Calculated properties

Task: estimate the r2SCAN+rVV10 result for Gd-doped wurtzite GaN with Gd on 16.7% of cation sites (uniform switching path through layered-hexagonal, (0001) film, ε_biax = 0%, one quasirandom Ga40Gd8N48 cell) (remark: not checked against measurements).
Answer: polarisation switching barrier 459.3 meV per formula unit and relative energy of the reversed state (initial state = 0, dopants not redistributed) 4.5 meV per formula unit

Task: estimate the LDA result for Sc-doped wurtzite GaN with Sc on 29.2% of cation sites (cell relaxed to zero stress, single Ga34Sc14N48 SQS, lowest-energy polarization inversion path found with no imposed uniformity, 48 f.u.) (remark: not checked against measurements).
Answer: polarisation switching barrier 87.3 meV per formula unit

Task: estimate the r2SCAN+rVV10 result for Mg-substituted polar orthorhombic Hf0.5Zr0.5O2 with Mg on 3.12% of cation sites and 1.56% of the O sites vacant to compensate it ((111) film, -3% biaxial strain, Zr16Hf15MgO63 SQS cell, homogeneous polarization switching via the tetragonal phase) (remark: not checked against measurements; the tetragonal structure is no minimum here, so the path may pass by others).
Answer: polarisation switching barrier 31.0 meV per formula unit, relative energy of the reversed state (initial state = 0, dopants not redistributed) 15.1 meV per formula unit, c-axis spontaneous polarization, half the polarization change on switching 53.0 μC/cm2 and projection of the spontaneous electric polarisation onto the film normal 32.0 μC/cm2

Q: What does r2SCAN+rVV10 give for polar orthorhombic (Pca21) ZrO2 with Sc on 3.12% of the cation sites and Ta on 3.12% of the cation sites (cell relaxed to zero stress, single Zr30ScTaO64 SQS, lowest-energy polarization inversion path found with no imposed uniformity, 32 f.u.) (remark: not checked against measurements)?
A: The polarisation switching barrier is 39.2 meV per formula unit.

Q: What does r2SCAN+rVV10 give for Sb-substituted polar orthorhombic ZrO2 with Sb on 12.5% of cation sites and 3.12% of the O sites vacant to compensate it (zero stress, single Zr28Sb4O62 SQS, homogeneous polarization switching via Pbcm, O ions crossing the cation planes) (remark: not checked against measurements)?
A: The polarisation switching barrier is 158.4 meV per formula unit, the relative energy of the reversed state (initial state = 0, dopants not redistributed) is 30.9 meV per formula unit and the c-axis spontaneous polarization, half the polarization change on switching is 75.2 μC/cm2.

Q: What does r2SCAN+rVV10 give for Dy-substituted polar orthorhombic HfO2 with Dy on 6.25% of cation sites and 1.56% of the O sites vacant to compensate it (zero stress, single Hf30Dy2O63 SQS, homogeneous polarization switching via the tetragonal phase) (remark: not checked against measurements; the tetragonal structure is distorted)?
A: The polarisation switching barrier is 67.8 meV per formula unit, the relative energy of the reversed state (initial state = 0, dopants not redistributed) is 19.5 meV per formula unit and the c-axis spontaneous polarization, half the polarization change on switching is 49.1 μC/cm2.

Q: What does PBEsol give for La-substituted polar orthorhombic ZrO2 with La on 6.25% of cation sites and 1.56% of the O sites vacant to compensate it (fully relaxed at zero stress, one Zr30La2O63 special quasirandom structure, uniform switching path that exchanges the polar and spacer layers) (remark: not checked against measurements)?
A: The polarisation switching barrier is 34.1 meV per formula unit, the relative energy of the reversed state (initial state = 0, dopants not redistributed) is 25.1 meV per formula unit and the c-axis spontaneous polarization, half the polarization change on switching is 45.7 μC/cm2.

Q: What does r2SCAN+rVV10 give for polar orthorhombic (Pca21) HfO2 with Ga on 12.5% of the cation sites and Nb on 12.5% of the cation sites (zero stress, single Hf24Ga4Nb4O64 SQS, homogeneous polarization switching via Pbcm, O ions crossing the cation planes) (remark: not checked against measurements)?
A: The polarisation switching barrier is 140.3 meV per formula unit, the relative energy of the reversed state (initial state = 0, dopants not redistributed) is 3.3 meV per formula unit and the c-axis spontaneous polarization, half the polarization change on switching is 79.1 μC/cm2.

Task: estimate the r2SCAN+rVV10 result for wurtzite Al0.75Sc0.25N with In on 2.08% of the cation sites (stress-free, one quasi-random Al35Sc12InN48 cell, lowest unconstrained path found for polarization reversal in 48 formula units) (remark: not checked against measurements).
Answer: polarisation switching barrier 78.2 meV per formula unit

Q: What does r2SCAN give for Mg-doped wurtzite ZnO with Mg on 50% of cation sites ((0001) film, -2% biaxial strain, one Zn24Mg24O48 SQS, lowest-barrier unconstrained switching path found, 48 f.u.) (remark: not checked against measurements)?
A: The polarisation switching barrier is 60.3 meV per formula unit.

Q: What does PBEsol give for ZrO2:Si (Pca2₁, Si on 3.12% of cation sites) (zero stress, single Zr31SiO64 SQS, homogeneous polarization switching via Pbcm, O ions crossing the cation planes) (remark: not checked against measurements)?
A: The polarisation switching barrier is 148.4 meV per formula unit, the relative energy of the reversed state (initial state = 0, dopants not redistributed) is 0.1 meV per formula unit and the c-axis spontaneous polarization, half the polarization change on switching is 71.9 μC/cm2.

Q: What does HSE06 on r2SCAN+rVV10 geometries give for wurtzite Zn0.67Mg0.33O with Na on 4.17% of the cation sites and compensating vacancies on 2.08% of the O sites (stress-free, one quasi-random Zn30Mg16Na2O47 cell, lowest unconstrained path found for polarization reversal in 48 formula units) (remark: not checked against measurements; its saddle is one of uniform reversal)?
A: The polarisation switching barrier is 55.6 meV per formula unit.